Simulation summary

Formula & Space group & Case & Theory & Remark & Result \\
\hline
CuMg$_{2}$AlSe$_{4}$(101) slab & #121 & top layer a half-occupied layer of Cu, then Se & r²SCAN & - & outer atoms move out from slab middle (Cu) -1.10 Å \\
Al3.75Ru0.25C3 & R-3m & random alloy & r²SCAN & - & mean nearest neighbour distances (Al–C) 2.06 Å; mean nearest neighbour distances (Ru–C) 2.16 Å \\
Lu$_{2}$Ti$_{4}$O$_{11}$ & #15 & N-on-O substitution (N$_{O}$), Wyck. 4e, frac. coords 0 0.68 0.25, defect's lowest-energy growth limit & r2SCAN with HSE06 band edges & further charges may be stable & formation energy with Fermi level at valence band top (charge +3) -2.45 eV; formation energy with Fermi level at valence band top (charge +2) -0.98 eV; formation energy with Fermi level at valence band top (charge +1) 0.79 eV; formation energy with Fermi level at valence band top (charge 0) 2.53 eV; formation energy with Fermi level at valence band top (charge -1) 4.23 eV \\
c-silicon & - & Zn–F complex (Zn$_{Si}$–F$_{i}$) & HSE & shallow levels aren't counted & highest stable charge 1 e; lowest stable charge -1 e \\
GaAlSb2 & I-42d & Ga vacancy & r2SCAN+rVV10 with HSE06 band edges & further charges may be stable & unpaired electrons (charge +1) 0.00; unpaired electrons (charge -1) 0.00; unpaired electrons (charge -2) 1; unpaired electrons (charge -3) 0.00 \\
Heusler Co$_{2}$TiSi(111) slab & - & top layer Co, then Si & r²SCAN & - & work function 3.80 eV \\
La$_{6}$P$_{5}$(010) slab & #12 & top layer a half-occupied layer of La$_{2}$P, then La$_{2}$P$_{2}$ & r2SCAN+rVV10 & - & tensile surface stress averaged over directions 0.3 N/m \\
YAM (YAM) & - & interstitial O (O$_{i}$), Δμ at the growth limit of lowest defect ΔH$_{f}$ & r2SCAN with HSE06 band edges & further charges may be stable & formation energy with Fermi level at valence band top (charge +2) 0.27 eV; formation energy with Fermi level at valence band top (charge +1) 0.70 eV; formation energy with Fermi level at valence band top (charge 0) 1.81 eV; formation energy with Fermi level at valence band top (charge -1) 4.13 eV; formation energy with Fermi level at valence band top (charge -2) 6.40 eV \\